Simulation summary

layered hexagonal (held flat) Al0.83Sc0.17N with La on 4.17% of the cation sites, stress-free, one quasi-random Al38Sc8La2N48 cell by DFT (PBEsol) (remark: not checked against measurements) -> energy relative to the wurtzite phase 159.6 meV per formula unit
θ-tantalum mononitride by TASK (remark: not checked against measurements) -> ballistic conductance per area (across the (0001) plane) 0.0207 ×10¹⁵ S/m², ballistic conductance per area (across the (10-10) plane) 0.0314 ×10¹⁵ S/m², ballistic conductance per area (across the (11-20) plane) 0.0314 ×10¹⁵ S/m², ballistic conductance per area (across the (10-11) plane) 0.0274 ×10¹⁵ S/m², ballistic conductance per area (mean over all planes) 0.0282 ×10¹⁵ S/m²
amorphous In-Ga oxide (In:Ga = 1:1), O atom (bonded to 3 In and 1 Ga; 3.66 Å from the defect) at an O vacancy (charge +2; the missing O was bonded to 3 In; nearest metals In at 1.9 Å, In at 2.3 Å, In at 2.4 Å, In at 3.1 Å and Ga at 3.2 Å) by LAK on r2SCAN geometries (remark: such values missed their lab check; a learned potential made the glass) -> quadrupole coupling C_Q of ¹⁷O 3.08 MHz
gas-phase dissociative electron attachment e⁻ + GaMe2(CH2Ph) → GaMe(CH2Ph) + CH3⁻ by PBE0-D3(BJ)//ωB97X-D3(BJ) (remark: not checked against measurements) -> thermochemical threshold energy at 0 K 3.15 eV
cristobalite-like germanium(IV) selenide (I-42d), interstitial chlorine, dopant-favourable growth limit, μ_Cl − μ_Cl(elemental) = -1.22 eV by r2SCAN+rVV10 with HSE06 band edges (remark: a lower state may be missing; not checked against measurements) -> formation energy with Fermi level at valence band top (charge +1) 0.89 eV, formation energy with Fermi level at valence band top (charge 0) 2.41 eV, formation energy with Fermi level at valence band top (charge -1) 3.67 eV, formation energy with Fermi level in mid gap 2.07 eV
moly disilicide (MoSi2) (I4/mmm), (112) facet, outer planes as cut: Si/Si/Mo/Si at depths of 0.0/0.7/1.3/2.0 Å, axes: 3.2 × 3.2 × 7.9 Å by rev-vdW-DF2 (remark: not checked against measurements) -> surface energy (at mid-range chemical potentials) 2.24 J/m², surface energy (Si-poor limit) 2.45 J/m², surface energy (Si-rich limit) 2.04 J/m²
zinc blende Al0.75Sc0.25N with substitutional O on 12.5% of anions, charge-compensated by cation vacancies on 4.17% of the cation sublattice, stress-free, Al34Sc12N42O6 SQS supercell, one configuration by r2SCAN+rVV10 -> mean Bader charge of Al 2.49 e, mean Bader charge of Sc 1.89 e, mean Bader charge of N -2.33 e, mean Bader charge of O -1.63 e
Si(nPr)Cl3 adsorbed on TiN(111), with a full layer of O in the places of the next N, and H on one O in three, coverage 1.08 per nm², intact by rev-vdW-DF2 (remark: not checked against measurements; an idealized termination) -> adsorption energy (negative if bound) -0.68 eV
amorphous 1:3:6 indium-gallium-zinc oxide, Ga atom (bonded to 5 O at 1.83 to 2.08 Å), quenched structure 4, no defects by LAK on r2SCAN geometries (remark: such values missed their lab check; a learned potential made the glass) -> quadrupole coupling C_Q of ⁷¹Ga -9.6 MHz
RuO2* on Al-terminated RuAl(100) by RPBE//rev-vdW-DF2 (remark: the same calculation in rev-vdW-DF2 missed its lab check on binding energies) -> harmonic free energy of adsorption at 10 Pa (200 °C) -4.04 eV, harmonic free energy of adsorption at 10 Pa (300 °C) -3.76 eV, harmonic free energy of adsorption at 10 Pa (400 °C) -3.50 eV
ordinary-density a-SiO2 constructed with a bond-switching algorithm, one CH4 molecule, bottleneck of one cell, ring = 10 Si + 10 O, d(bottleneck center–nearest atom) = 2.54 Å in the unperturbed host, guest–host d_min = 2.16 Å for H···O by PBE0-D3(BJ) on r2SCAN+rVV10 geometries (remark: not checked against measurements; the glass is a bond-switching model) -> barrier to permeation (highest point of the easiest path through the glass, relative to the free gas) 0.51 eV, barrier to diffusion (highest point of the easiest path through the glass, relative to the lowest site) 0.80 eV
m-HfO2(-111) with 2.3 terminal and 2.3 bridging OH nm⁻², after Cl substitution of 1.5 OH nm⁻², reaction OH(surface) + 1/2 Cl2(g) → Cl(surface) + 1/2 O2(g) + 1/2 H2(g), surface unit cell of 1.31 nm² by RPBE//r2SCAN+rVV10 (remark: not checked against measurements) -> mean reaction energy (from zero up to this coverage) 1.11 eV
decomposition of surface-bound CH3C(CH2)(CH3)NH2 to surface-bound CH3C(CH)(CH3)NH2 and hydrogen adatom on Ir(111) by RPBE//rev-vdW-DF2 (remark: not checked against measurements) -> reaction energy (each species adsorbed separately) -0.16 eV
interstitial oxygen in amorphous indium gallium zinc oxide (In:Ga:Zn = 3:1:2), incorporated as peroxide when the defect charge is 0, one O forming bonds of 2.15 and 2.17 Å to In, the other of 2.00 Å to Zn and 2.26 Å to In by HISS (remark: a learned potential made the glass; not checked against measurements, and a related check on crystals missed; one site in one model) -> transition level below conduction band (0/-2) 1.39 eV, transition level above valence band (0/-2) 1.73 eV
Mo((CH3)3CN)2(NH2) adsorbed on Mo/N-terminated β-Mo2N(001) by RPBE//rev-vdW-DF2 (remark: the same calculation in rev-vdW-DF2 missed its lab check; the program warned about an electronic state) -> formation energy (against Mo(s), CH4(g), NH3(g) and H2(g)) 6.74 eV
metal-insulator-metal stack of monoclinic (010) ZrO2 with (001) TiN electrodes and an additional oxygen dose of 5.5 × 10¹⁴ atoms/cm², mean line of the regular O atoms 3 to 5.5 Å from the metal in the monoclinic ZrO2(010) in a stack by PBEsol ΔSCF on r2SCAN geometries (remark: one small model of the interface; the oxide's binding energies are probably too high) -> core-level O 1s binding energy (from the Fermi level, calibrated to one measured line) 530.59 eV
formation of the H2O⁺ fragment ion via e⁻ + Al(OH2) → Al + H2O⁺ + 2e⁻ in the gas phase by B2GP-PLYP-D3(BJ)//ωB97X-D3(BJ) (remark: not checked against measurements; a structure keeps a stray imaginary mode; the neutral has a lower form) -> thermochemical threshold energy at 0 K 12.78 eV
gaseous Pt(MeCp), name: (methylcyclopentadienyl)platinum by ωB97M-V//ωB97X-D3(BJ) -> Pt 6s share of the extra electron's orbital in the rearranged anion 48 %, Pt 5d share of the extra electron's orbital in the rearranged anion 39 %, C 2p share of the extra electron's orbital in the rearranged anion 12 %, root-mean-square radius of the extra electron's orbital in the rearranged anion 1.8 Å
P21/c Hf0.5Zr0.5O2 with 6.25% of the cations replaced by Gd, charge-balanced by O vacancies at 1.56% site concentration, film constrained in plane to the (001) net of the polar phase, biaxially strained by -3%, own lowest-energy orientation, alloy modeled by one Hf15Zr15Gd2O63 SQS by r2SCAN+rVV10 -> mean Bader charge of Gd 2.18 e, mean Bader charge of Hf 2.70 e, mean Bader charge of Zr 2.67 e, mean Bader charge of O -1.35 e
cubic In2O3 (space group Ia-3) in which Al replaces 1.56% of the In atoms (4.8×10²⁰ cm⁻³), r2SCAN cell dimensions of the dopant-free crystal, periodic neutral dopants on 6-coordinate sites with O ligands, local point group -3, spin-orbit effects excluded by TASK on r2SCAN geometries (remark: not checked against measurements; another form is close in energy, and other methods may prefer it) -> band velocity relative to the undoped band's (corrected for the array's band folding, conduction band, at the level that one electron per dopant would reach) 0.99, spectral weight kept by the unfolded band (conduction band, at the level that one electron per dopant would reach) 99 %, share of the band on Al (conduction band, at the level that one electron per dopant would reach) 0.2 %, share of the band on the replaced atom before doping (conduction band, at the level that one electron per dopant would reach) 0.9 %
amorphous 4:2:3 indium-gallium-zinc oxide, O atom (neighbours Zn at 1.88 Å (which has 4 O), In at 2.12 Å (6 O), In at 2.17 Å (6 O), In at 2.60 Å (5 O); 2.65 Å from the defect) at interstitial H (charge -1; as H on metal; nearest metals In at 1.9 Å, In at 1.9 Å, Zn at 3.5 Å, Zn at 3.5 Å and In at 3.6 Å) by LAK ΔSCF on r2SCAN geometries (remark: not checked against measurements; a learned potential made the glass; usually not the lowest form at this charge; includes a lasting rearrangement of the glass; without the cell's charged background, about 0.2 eV higher per unit of positive charge) -> core-level O 1s binding-energy shift (relative to its element's mean in the defect-free film) -0.72 eV
otherwise clean Ge(001)-2×1, reaction H* + H* → H2(g) (recombinative desorption) at neighbouring atoms of two dimers in one row (Ge-H and Si-H), 2.56 nm² cell by r2SCAN+rVV10 (remark: not checked against measurements; includes a rearrangement after desorption) -> desorption energy of the gaseous product -0.06 eV
gallium(III) arsenide (GaAs), native arsenic interstitial, charge 0, spin 1/2, about Cs symmetry, nucleus: Ga with 4 As at 2.44 to 2.46 Å, 5.6 Å from the atom with the most spin, mean of 2 alike by r2SCAN on HSE06 geometries -> net spin on the atom (in its Voronoi cell) 0.015 electrons
antipolar Hf0.5Zr0.5O2, orthorhombic, SG 61 (Pbca), film constrained in plane to the (111) net of the polar phase, biaxially strained by +3%, own lowest-energy orientation, alloy modeled by one Hf16Zr16O64 SQS by DFT-LDA (remark: not checked against measurements) -> energy relative to the polar Pca21 film -1.3 meV per formula unit
free-standing β-Ga2O3 (001) slab (C2/m phase) with 6 cation layers, indexed on a 12.2 × 3.0 × 5.8 Å cell, 2×1 cell, with 1 × (O replaced by 2 F) on each face per 37 Å² cell by r2SCAN+rVV10 (remark: not checked against measurements; the k-mesh can miss a band edge) -> electron affinity (from the bulk band edge, mean of both faces) 5.64 eV
ZrSi (Cmcm), 0.2 at.% excess Zr by RPBE + transition-state theory with r2SCAN vibrations (remark: the same calculation in r2SCAN missed its lab check on diffusion in compounds; a lower path may exist) -> Arrhenius activation energy at 300 °C of the net-transport (not tracer) diffusivity of whole formula units (along a) 3.90 eV, log10 of the net-transport (not tracer) diffusivity of whole formula units in cm²/s at 100 °C (along a) -54.7, log10 of the net-transport (not tracer) diffusivity of whole formula units in cm²/s at 300 °C (along a) -36.2, log10 of the net-transport (not tracer) diffusivity of whole formula units in cm²/s at 400 °C (along a) -31.2
Rh(111) with adsorbed CHCHCHCHCHO by r2SCAN+rVV10//rev-vdW-DF2 (remark: the same calculation in rev-vdW-DF2 missed its lab check; the slab's lower magnetic state isn't used) -> formation energy (against CH4(g), H2O(g) and H2(g)) 4.75 eV
CoCp adsorbed on Si-terminated CoSi2(111) precovered with 16.1 Si per nm², 1.12 nm² surface supercell by rev-vdW-DF2 (remark: this method missed its lab check on clean surfaces) -> formation energy (against Co(s), CH4(g) and H2(g)) 4.45 eV, change in adsorption energy from the clean surface (positive if weaker) 0.39 eV
amorphous InGaZnO4 (a-InGaZnO4), O atom (bonded to 1 In and 2 Ga at 1.85 to 2.10 Å) (the lower in coupling of 2 such), quenched structure 2, no defects by r2SCAN with semicore states (remark: such values missed their lab check; a learned potential made the glass) -> quadrupole coupling C_Q of ¹⁷O 5.13 MHz
3C-carborundum (F-43m), hafnium substitutional on carbon, μi = μi(pure element) for every species by HSE06 hybrid DFT (remark: a hybrid suits this metal reservoir poorly; not checked against measurements) -> formation energy with Fermi level in mid gap 8.28 eV, most stable charge with Fermi level in mid gap 2 e, formation energy with Fermi level at valence band top (charge +4) 5.77 eV, formation energy with Fermi level at valence band top (charge +3) 5.82 eV, formation energy with Fermi level at valence band top (charge +2) 6.05 eV, formation energy with Fermi level at valence band top (charge +1) 7.61 eV
isolated neutral Si–Mo atom pair, b = 0 trajectory on the lowest electronic state found, as a function of relative translational energy by scalar-relativistic Hartree-Fock (remark: not checked against measurements) -> distance of closest approach (at 1000 eV) 0.521 Å, distance of closest approach (at 3000 eV) 0.3492 Å
aluminium arsenide (AlAs), oxygen substitutional on arsenic, 1×10²⁰ cm⁻³ defects in the -1 charge state, O displaced from the lattice site on relaxation, without phonon–carrier scattering by r2SCAN + T-matrix and Boltzmann transport (remark: this method missed its lab check on dopants that give free carriers; the defect's scattering is probably a little low) -> lattice thermal conductivity at 300 K (with only the defect's force-constant change) 29.7 W/(m K)